Calculated properties

Formula & Space group & System & Method & Remark & Result \\
\hline
amorphous HfO$_2$ bearing 6.7 OH groups per square nanometer & - & Nb atom (bonded to 5 Cl, and to O of the surface) of intact adsorbed NbCl5, surface coverage 0.84 nm⁻² & r2SCAN on r2SCAN+rVV10 geometries & one small patch, and a learned potential made the glass; a bond of the surface opens & ground-state QTAIM charge of Nb 2.50 e \\
BN & F-43m & Mn on B's site, charge 0, spin 2, about D2d symmetry & HSE06 & the ground state is unsure & total spin population on the B atoms 0.18 electrons; total spin population on the Mn atoms 3.52 electrons; total spin population on the N atoms 0.30 electrons \\
amorphous In-Ga oxide (In:Ga = 3:1) & - & O atom (bonded to 3 In and 1 Ga at 1.85 to 2.36 Å), defect-free, quenched sample 8 & LAK on r2SCAN geometries & such values missed their lab check; a learned potential made the glass & C_Q(¹⁷O) -2.51 MHz \\
In-Ga-Zn oxide (amorphous, 1:2:1 metal atomic ratio) & - & O atom (bonded to 3 Ga and 1 Zn; 2.93 Å from the defect) at an O vacancy holding one H (charge +1; as H on metal; the missing O was bonded to 1 In and 2 Ga; nearest metals Ga at 1.8 Å, In at 2.3 Å, Zn at 2.8 Å, Zn at 2.8 Å and Zn at 3.1 Å) & r2SCAN & such values missed their lab check; a learned potential made the glass & C_Q(¹⁷O) -2.17 MHz; EFG tensor asymmetry 0.55 \\
dissociation of adsorbed SiCl$_2$I$_2$ into adsorbed SiClI$_2$ and Cl on the Co/Si-terminated CoSi$_2$(110) surface & - & - & harmonic transition-state theory on RPBE//rev-vdW-DF2 & - & log10 of the rate constant of the forward reaction in s⁻¹ at 200 °C 5.5; log10 of the rate constant of the forward reaction in s⁻¹ at 300 °C 6.9; log10 of the rate constant of the forward reaction in s⁻¹ at 400 °C 7.9; log10 of the backward rate constant in site⁻¹ s⁻¹ at 300 °C and unit coverages -0.3; log10 of the reactive sticking probability at 300 °C -11.5 \\
wurtzite GaN & P63mc & P on N's site next to interstitial F, net spin 1 μB at charge 0 and 0 μB at charge -1 & DD-r2SCAN & one charge is never the lowest (negative U); such barriers missed their lab check, and real ones can be far lower & classical barrier to electron trapping by the defect in charge state 0, from configuration-coordinate curves 0.32 eV; Marcus barrier for conduction-band electron capture by the 0 charge state 0.63 eV; non-radiative hole-capture barrier by Marcus theory, starting from charge state -1 0.08 eV \\
amorphous InGaZnO$_4$ slab bearing 6.9 OH per square nanometer of surface & - & band of the symmetric C-H stretch of CH3 bonded to C (2 modes per cell) at the reacting site after the step O-AlMe(OiPr)* + H2O → O-Al(OH)(OiPr)* + CH4 (earlier: AlMe2(OiPr) monomer binds at O-H and loses Me as CH4), 1.2 nm² surface cell & PBEsol & not checked against measurements; one small patch, and a learned potential made the glass; the product may have lower forms & out-of-plane IR intensity per cell 5.2 km/mol \\
4H-SiC(0001), with one OH on each top Si atom & - & ordered monolayer of the aminosilane C11H19NSi (O-H* + R-SiMe2(NMe2) → O-SiMe2R* + HNMe2, R = benzyl) & r2SCAN+rVV10 on rev-vdW-DF2 geometries & not checked against measurements; on the hexagonally stacked one of this polytype's two terraces; a small difference, which magnifies errors & grafting energy per additional molecule between grafting densities of 2.04 and 2.44 nm⁻² (negative = favourable) 0.5 eV; grafting energy per additional molecule between grafting densities of 2.44 and 3.05 nm⁻² (negative = favourable) -1.1 eV \\
SiO$_2$ (amorphous) with 2.1 × 10¹⁴ OSiMe3/cm² and 2.1 × 10¹⁴ OH/cm² & - & etch step (*O)3Si(OH) + HF(g) + H2O(g) → (*O)2SiF(OH) + *OH + H2O(g) (HF breaking the Si-O back bond, with H2O as the proton's relay), reaction site: Si, initial bonds to O: 1.60, 1.61, 1.62 and 1.65 Å, bond broken: 1.61 Å, cell area: 1.45 nm² & HSE06-D3(BJ)//r2SCAN+rVV10 & r2SCAN+rVV10 missed its lab check on barriers; a higher saddle may lie on the way; a lower path may exist; one patch of a glass that a learned potential made; one site of one small amorphous model; the product is barely a minimum & activation energy of the reverse reaction starting from the adsorbed products 0.04 eV \\
bare (001)-oriented monoclinic ZrO$_2$ surface & - & ordered monolayer of the amine C10H6F17N (R-NH2 → RNH2*, R = 1H,1H,2H,2H-perfluorodecyl) & optB88-vdW on rev-vdW-DF2 geometries & not checked against measurements; the surface may rebuild to a lower form; a small difference, which magnifies errors; at one density or more, includes a rearrangement of the surface & grafting energy per additional molecule between grafting densities of 1.86 and 2.48 nm⁻² (negative = favourable) -2.8 eV; grafting energy per additional molecule between grafting densities of 2.48 and 3.73 nm⁻² (negative = favourable) -2.5 eV \\
amorphous oxide of Ga and Zn in the atomic ratio 2:1 & - & O atom (of a hydroxyl; neighbours Ga at 1.90 Å (which has 4 O), Ga at 1.93 Å (4 O); H at 1.000 Å; 1.0 Å from the defect) at interstitial H (charge +1; as a hydroxyl; nearest metals Ga at 2.4 Å, Zn at 2.5 Å, Ga at 2.5 Å, Ga at 2.6 Å and Zn at 3.3 Å) & LAK ΔSCF on r2SCAN geometries & a learned potential made the glass; without the cell's charged background, about 0.2 eV higher per unit of positive charge & O 1s XPS binding energy shift vs. the mean over O atoms in the defect-free film 2.03 eV \\
zinc blende gallium monoarsenide & F$\bar{4}$3m, no. 216 & Te–B defect pair (Te$_{As}$–B$_{Ga}$), charge +1, C3v symmetry, local vibrational mode: the highest of 2, 2-fold degenerate & HSE06 at r2SCAN's lattice & - & ω$_{harm}$ (64-site cell, 1 k-point) 550 cm-1 \\
protolytic elimination of C$_2$H$_6$ from Al(C$_2$H$_5$)$_3$ + HBr to form Al(C$_2$H$_5$)$_2$Br in the gas phase & - & - & CCSD(T)//ωB97X-D3(BJ) & the same calculation in ωB97M-V missed its lab check on activation energies; its basis overbinds saddles with such heavy atoms, so the barrier is probably too low & H(TS) − H(separated reactants) at 298 K on the singlet (S = 0) surface -8.8 kJ/mol \\
bare (111)-oriented iridium surface & - & adsorbed product of the step Cu(acac)2 → Cu(acac)* + acac*, surface coverage 0.98 nm⁻² & r2SCAN on r2SCAN+rVV10 geometries & the product may have lower forms & work function after adsorption 3.82 eV \\
α-PbO2-type TiO2 with 4 Zn for Ti and 8 Sb for Ti in 12 formula units & - & lowest arrangement found, stress-free, space group P-1 & r2SCAN+rVV10 & not checked against measurements; the α-PbO2-type cell's phonons weren't tested & average Sb–ligand bond length 1.989 Å; Sb-site ECoN 5.8; average Zn–ligand bond length 2.080 Å; Zn-site ECoN 5.8 \\
thermal ALD of Ni2Al3 on Al-terminated Ni2Al3(10-11) from Ni(tmeda)Cl2, then AlH3(N(CH3)3) & - & doses: 10 Pa for 2 s then 100 Pa for 10 s, with 5 s purges, tmeda: tetramethylethylenediamine & a mean-field microkinetic model on RPBE//rev-vdW-DF2 (worse than guessing on published processes) & this model missed its lab check; the precursor already loosens a ligand as it lands; the model has no sink for the precursor's carbon, so any that stays limits growth; some by-products' volatility is assumed; the precursor may be bound too weakly, as this method favours another spin; the cycles deposit an excess of the co-reactant's metal, off the film's composition; the amount may depend on the film's assumed reach; the co-reactant alone keeps depositing its own metal & net GPC (Al, 100 °C) 15000 atoms/nm²; net GPC (Ni, 100 °C) 20 atoms/nm²; net GPC (Al, 200 °C) 1.1e+06 atoms/nm²; net GPC (Ni, 200 °C) 23 atoms/nm² \\
hafnium-doped InAs (F-43m) with a dopant concentration of 5.6×10²⁰ atoms/cm³ (3.12% of the indium replaced) & - & neutral dopants in a periodic supercell, lattice constants fixed at the undoped r2SCAN+rVV10 values, without SOC & r2SCAN & not checked against measurements; dopant states pin the Fermi level, so the carrier count is an estimate & Fermi energy measured from the bottom of the conduction band for rigid filling of the undoped host bands with as many electrons 1.231 eV; DOS at the Fermi level in the rigid-band approximation (undoped host, same electron density) 2.2e+21 per eV per cm³ \\
initially bare tetragonal SrTiO3(001), SrO-ended, after replacing 7.4 O per nm² by S & - & 1.21 nm² supercell & HSE06//r2SCAN+rVV10 & a rebuilt layer, which a real surface needn't reach & vacuum level shift relative to the unmodified surface, referenced to the electrostatic potential deep in the slab 3.01 eV \\
first transition state for cleavage of the Si-N bond in the silicon nitride cluster model Si(NHSiH$_3$)$_2$(NH$_2$)-NH$_2$ by aqueous H$_2$F$_3$⁻ & - & 3 further explicit waters, etchant at 1 mol/L, associative path; at this point: Si-F forms & ωB97M-V/SMD//B3LYP-D4 & - & Wiberg bond index of the Si–N bond to the leaving group 0.55; IAO net charge q(Si) of the central atom 1.76 e; IAO partial charge of the leaving nitrogen atom -0.78 e; Wiberg bond order of the Si–F bond being formed 0.12 \\
reaction Rh(C2H4)2(acac)* → Rh(C2H4)(acac)* + C2H4* on Rh(111) precovered with 10.2 O per nm² & - & 1.57 nm² cell, acac: acetylacetonate & rev-vdW-DF2 & - & d(Rh–C) at the transition state for the bond being cleaved 4.15 Å; imaginary frequency of the transition state (magnitude, rigid slab) 58 cm-1; net Bader charge of the adsorbate at the transition state 0.74 e; zero-point energy contribution to the forward activation barrier -0.13 eV \\
sapphire (aluminum(III) oxide) & - & La–Cl defect pair (La$_{Al}$–Cl$_{O}$), charge 0, spin 1/2, about C1 symmetry, nucleus: La with 8 O at 2.16 to 2.81 Å and 1 Cl at 2.61 Å, part of the defect and with the most spin & r2SCAN on HSE06 geometries & this charge is never the stable one; the isotropic part lacks core polarization & isotropic part of the ¹³⁹La hyperfine tensor 213 MHz; lanthanum-139 axial hyperfine parameter b (with A∥ = a + 2b) 18.4 MHz \\
hydroxylated (111) surface of MgO with a bridging OH coverage of 13.1 nm⁻² & - & O atom (in C5H7O2, which has no bond to the surface; bonded to C; accepting 2 H bonds from O; one of 2 alike) of reacted acetylacetone (enol) (split into C5H7O2 (with no bond to the surface) and H (on O)), surface coverage 1.09 nm⁻² & r2SCAN ΔSCF on r2SCAN+rVV10 geometries & not checked against measurements; other products may be lower & ΔBE(O 1s) relative to gas-phase acacH (O bonded to C) -2.75 eV; initial-state part of the O 1s shift (relative to O bonded to C in gaseous Hacac) -1.74 eV; final-state effect on the O 1s binding-energy shift with respect to O bonded to C in gaseous acetylacetone -1.01 eV \\
tetragonal germanium(IV) oxide & - & Os atom occupying a Ge lattice site (Os$_{Ge}$), M$_{tot}$ = 3 μ_B at q = +1, M$_{tot}$ = 2 μ_B at q = 0 & r2SCAN & the spin is unsure; such values missed their lab check & PL band width W(0 K) for electron capture by the +1 state 0.52 eV \\
near-interface V_O in a HfO$_2$/SiO$_2$/Si(110) heterostructure & - & 0.4 Å into the amorphous SiO2 from interface 3, the second interface of SiO2 with HfO2, total charge 0, reaction: Si-Si + H2 → Si-H + H-Si & r2SCAN & one path at one site in one model; the reactants have a lower arrangement; only H's modes are counted; not checked against measurements & ZPE(TS) − ZPE(initial state), H isotope -0.051 eV; zero-point energy contribution to the forward reaction barrier for deuterium -0.036 eV; ZPE correction to the reverse activation energy (H) -0.152 eV; zero-point contribution to the barrier of the back reaction with deuterium -0.108 eV; ZPE correction to ΔE$_{rxn}$ with ordinary hydrogen (protium) 0.101 eV; ZPE correction to ΔE$_{rxn}$ with D in place of H 0.072 eV \\